chalcopyrite CuAlTe<sub>2</sub>(110)/tetragonal AgInSe<sub>2</sub>(110) was studied in r2SCAN+rVV10, where its work of separation equals 1.05 J/m², its shortest cross-interface distance d<sub>min</sub> equals 2.38 Å and its interface dipole barrier equals -0.11 eV.

Within r2SCAN with HSE06 band edges, Mo2B on InAlAs2(001) (remark: this method failed its lab check) is found to have a Schottky barrier to the conduction band of 0.67 eV and a Schottky barrier to the valence band of 0.69 eV.

orthorhombic LaGaO<sub>3</sub>(001)/tetragonal Si<sub>3</sub>Ge(112) [diamond structure (110)] was studied in r2SCAN+rVV10 with HSE06 band edges, where its ΔE<sub>v</sub> (LaGaO<sub>3</sub> relative to Si<sub>3</sub>Ge) equals -4.41 eV and its ΔE<sub>c</sub> (LaGaO<sub>3</sub> relative to Si<sub>3</sub>Ge) equals 0.27 eV.

hexagonal Tc(0001)/InSe(0001) [P-6m2] was studied in r2SCAN+rVV10, where its shortest film–substrate distance equals 2.58 Å and its potential step due to the interface dipole equals 0.35 eV.

Within r2SCAN+rVV10, cubic SrSe(100)/monoclinic TaON(100) is found to have a work of separation of 0.61 J/m², a shortest film–substrate distance of 2.44 Å and a potential step due to the interface dipole of -1.25 eV.

amorphous Hf0.6Ge0.4O2 on GaN was studied in r2SCAN with hybrid band edges (remark: a learned potential made the glass; this method failed a lab check: barrier for electrons), where its ΔE<sub>c</sub> (Hf<sub>0.6</sub>Ge<sub>0.4</sub>O<sub>2</sub> relative to GaN) equals 1.644 eV.

Within HSE06 with r2SCAN's spin-orbit shift, MoSeTe on HfS2 (remark: unreliable, as it has next to no gap) is found to have a theoretical bandgap of HfS<sub>2</sub> of 2.007 eV and a theoretical bandgap of MoSeTe of 1.592 eV.

Within r2SCAN with hybrid band edges, a-B<sub>0.6</sub>P<sub>0.4</sub>O<sub>1.9</sub>/1L-WSe<sub>2</sub> (remark: a learned potential made the glass; this method failed its lab check) is found to have a ΔE<sub>c</sub> (B<sub>0.6</sub>P<sub>0.4</sub>O<sub>1.9</sub> relative to WSe<sub>2</sub>) of 2.695 eV and a ΔE<sub>v</sub> (WSe<sub>2</sub> relative to B<sub>0.6</sub>P<sub>0.4</sub>O<sub>1.9</sub>) of 5.42 eV.

YGa<sub>2</sub> on a 3C-SiC(110) substrate was studied in r2SCAN with HSE06 band edges (remark: this method failed its lab check), where its Schottky barrier to the conduction band equals 0.74 eV and its Schottky barrier to the valence band equals 1.48 eV.

cubic AcH<sub>2</sub>(110) on top of chalcopyrite MgGeP<sub>2</sub>(001) was studied in r2SCAN+rVV10 with HSE06 band edges (remark: this method failed a lab check: a barrier's change between two metals on one substrate), where its Schottky barrier to the conduction band equals 0.54 eV and its Schottky barrier to the valence band equals 1.55 eV.

P-6m2 GaSe(0001) on F-43m AlP(111)A was studied in r2SCAN+rVV10, where its work of separation equals 0.44 J/m², its shortest film–substrate distance equals 2.78 Å and its potential step due to the interface dipole equals -0.59 eV.

orthorhombic AlInN<sub>2</sub>(010) [wurtzite (10-10)]/orthorhombic AlGaN<sub>2</sub>(100) [wurtzite (11-20)] was studied in r2SCAN+rVV10 with HSE06 band edges, where its ΔE<sub>v</sub> (AlInN<sub>2</sub> relative to AlGaN<sub>2</sub>) equals 0.68 eV and its ΔE<sub>c</sub> (AlInN<sub>2</sub> relative to AlGaN<sub>2</sub>) equals -1.19 eV.

Within dielectric-dependent PBE0, a-P<sub>2</sub>Si<sub>2</sub>O<sub>9</sub>/Si (remark: a learned potential made the glass; this method failed its lab check) is found to have a theoretical dielectric film band gap (E<sub>g</sub>) of 9.201 eV.

Within a dielectric-dependent hybrid + SOC, the interface of PbHf<sub>x</sub>Sn<sub>1−x</sub>O<sub>3</sub> (x = 0.75) with Sr<sub>x</sub>Ca<sub>1−x</sub>HfO<sub>3</sub> (x = 0.5), pseudomorphic on Sr<sub>0.5</sub>Ca<sub>0.5</sub>HfO<sub>3</sub>(001) (remark: this method failed a lab check: barrier for electrons) is found to have a ΔE<sub>c</sub> (Sr<sub>0.5</sub>Ca<sub>0.5</sub>HfO<sub>3</sub> relative to PbHf<sub>0.75</sub>Sn<sub>0.25</sub>O<sub>3</sub>) of 2.339 eV.

a Co(0001)/PbWO<sub>4</sub>(001) (scheelite type) stack was studied in r2SCAN+rVV10, where its film–substrate separation equals 1.59 Å.

Within r2SCAN+rVV10, zinc-blende BeTe(110)/tetragonal Ga<sub>2</sub>AsP(112) [zincblende (110)], coincidence cell 2 is found to have a work of separation of 1.51 J/m², a shortest cross-interface distance d<sub>min</sub> of 2.15 Å and an interface dipole barrier of -0.15 eV.

P63/m Si3N4(0001) on P-3m1 CaI2(0001) was studied in r2SCAN+rVV10, where its work of separation equals 0.46 J/m², its shortest film–substrate distance equals 2.89 Å and its potential step due to the interface dipole equals 1.78 eV.

Within r2SCAN+rVV10, TaN(10-10) [P-6m2]/monoclinic CuNbO<sub>3</sub>(110) is found to have a shortest film–substrate distance of 1.96 Å and a potential step due to the interface dipole of -0.11 eV.

Within r2SCAN+rVV10 with HSE06 band edges, cubic ZrN(100) on top of zircon-type ZrSiO<sub>4</sub>(110) (remark: this method failed a lab check: a barrier's change between two metals on one substrate) is found to have a Schottky barrier to the conduction band of 1.29 eV and a Schottky barrier to the valence band of 5.20 eV.

a Tl(0001)/WO<sub>2</sub>(111) (tugarinovite type) stack was studied in r2SCAN+rVV10, where its film–substrate separation equals 2.21 Å.

Within r2SCAN+rVV10, cubic LiZn(111)/β-BaO<sub>2</sub>H<sub>2</sub>(001) is found to have a shortest film–substrate distance of 1.88 Å and a potential step due to the interface dipole of 1.92 eV.

amorphous B2Hf2O7 on InP was studied in r2SCAN (remark: a learned potential made the glass; this method failed its lab check), where its density ρ of the insulating film equals 5.603 g/cc and its insulator's high-frequency relative permittivity ε<sub>∞</sub> equals 3.046.

Within r2SCAN+rVV10, tetragonal MgF<sub>2</sub>(110)/rhombohedral NaRhO<sub>2</sub>(10-14) is found to have a work of separation of 1.00 J/m², a shortest film–substrate distance of 2.11 Å and a potential step due to the interface dipole of 1.35 eV.

V<sub>3</sub>Si on an O-terminated diamond(111) substrate was studied in r2SCAN, where its interface energy per unit area equals -4.51 J/m².

CoPt on an α-Ga<sub>2</sub>O<sub>3</sub>(0001) substrate was studied in r2SCAN with HSE06 band edges (remark: this method failed its lab check), where its Schottky barrier to the conduction band equals 1.86 eV and its Schottky barrier to the valence band equals 2.77 eV.

P63/mmc Pr(0001) on I41/amd HfSiO4(101) was studied in r2SCAN+rVV10, where its shortest film–substrate distance equals 2.34 Å and its potential step due to the interface dipole equals 0.83 eV.

amorphous La2Sr2O5 on GaN was studied in r2SCAN with hybrid band edges (remark: a learned potential made the glass), where its ΔE<sub>v</sub> (GaN relative to La<sub>2</sub>Sr<sub>2</sub>O<sub>5</sub>) equals -0.043 eV.

Within r2SCAN, VSi2 on Si(001), with segregated Ti is found to have an interface energy per unit area of 1.31 J/m².

an Ag(111)/Ta<sub>3</sub>N<sub>5</sub>(110) (pseudobrookite type) stack was studied in r2SCAN+rVV10 (remark: this method failed its lab check), where its work of separation equals 1.02 J/m², its work of adhesion (limited to the metal's work of cohesion) equals 1.02 J/m² and its contact angle (CA) equals 100 degrees.

tetragonal Ta<sub>2</sub>B(001)/orthorhombic CsPbBr<sub>3</sub>(010) was studied in r2SCAN+rVV10 (remark: this method failed a lab check: work of separation), where its work of separation equals 1.57 J/m².

Within HSE06 with r2SCAN's spin-orbit shift, the 2D heterostructure MgAl<sub>2</sub>Se<sub>4</sub>/GaS is found to have a theoretical bandgap of GaS of 3.297 eV and a theoretical bandgap of MgAl<sub>2</sub>Se<sub>4</sub> of 2.101 eV.

Ti in place of Ni at the interface of NiGe(101) on Ge(111) (1.79×10¹⁴ per cm²) was studied in r2SCAN (remark: the Fermi level reaches a band edge; an idealized interface; this method failed its lab check), where its electron SBH equals 0.33 eV and its φ<sub>B</sub>,p equals 0.03 eV.